{"compound": "trigonal Fe4MnRaO8", "space_group": "#159", "method": "r2SCAN+U", "largest atomic magnetic moment [Bohr magnetons]": 3.98, "Js [T]": 0.00, "energy of the lowest non-ferromagnetic order relative to the ferromagnetic state [meV per magnetic atom]": -297}
{"compound": "monoclinic AsS2", "space_group": "#4", "system": "(12-1)-oriented surface", "method": "r2SCAN+rVV10", "γ_surf [J/m2]": 0.24}
{"compound": "ScZrNi2", "space_group": "Fm-3m", "method": "GGA-PBEsol", "shear modulus [GPa]": 44, "elastic modulus [GPa]": 119}
{"compound": "tetragonal MoNaO2", "space_group": "#141", "method": "r2SCAN+U", "formation energy per atom [eV per atom]": -1.87}
{"compound": "BaTiAs2", "space_group": "P21/m", "method": "r²SCAN", "magnetic moment per atom [μ_B/atom]": 0.00}
{"compound": "orthorhombic Ga5InN4", "space_group": "#36", "method": "r²SCAN", "volume per atom [A^3/atom]": 13.6}
{"compound": "cubic InTa3", "space_group": "#223", "method": "r²SCAN", "calculated bandgap energy [eV]": 0.00}
{"compound": "Rb2HfTeO6", "space_group": "Fm-3m", "method": "r2SCAN+rVV10", "formation energy per atom [eV per atom]": -2.27}
{"compound": "tetragonal LiBH4", "space_group": "#113", "method": "r²SCAN", "volume per atom [A^3/atom]": 8.7}
{"compound": "In2VAsSe6", "space_group": "Pm", "method": "r2SCAN+rVV10", "remark": "the magnetic order is undecided", "largest atomic magnetic moment [Bohr magnetons]": 1.83, "Js [T]": 0.08, "magnitude of the spin polarization at the Fermi level [%]": 56, "energy of the lowest non-ferromagnetic order relative to the ferromagnetic state [meV per magnetic atom]": 0.0}
{"compound": "rhombohedral Ba4O3", "space_group": "#166", "method": "r²SCAN", "volume per atom [A^3/atom]": 26.2}
{"compound": "triclinic RuBiO5", "space_group": "#2", "method": "r2SCAN+rVV10", "largest atomic magnetic moment [Bohr magnetons]": 1.31, "Js [T]": 0.06, "magnitude of the spin polarization at the Fermi level [%]": 71, "energy of the lowest non-ferromagnetic order relative to the ferromagnetic state [meV per magnetic atom]": -127}
{"compound": "tetragonal AlPO4", "space_group": "#118", "method": "HSE", "calculated bandgap energy [eV]": 7.62, "observed": "AlPO4 (phase not stated): optical gap 8.1 eV"}
{"compound": "orthorhombic MoNbO4", "space_group": "#65", "method": "r2SCAN+U", "calculated smallest direct band-gap energy Eg,dir [eV]": 0.99}
{"compound": "rhombohedral Cr18V2Ta7Ti3", "space_group": "#160", "method": "r²SCAN", "magnetic moment per atom [μ_B/atom]": 0.00}
{"compound": "Ti2RuSi", "space_group": "Fm-3m", "method": "r²SCAN", "volume per atom [A^3/atom]": 14.6}